ωB97M-V//ωB97X-D3(BJ) run on gaseous FNO, name: nitrosyl fluoride finished: nitrogen 2p character of the attached electron's orbital in the greatly elongated anion = 59 %, oxygen 2p character of the attached electron's orbital in the greatly elongated anion = 37 %, root-mean-square radius of the extra electron's orbital in the much stretched anion = 1.1 Å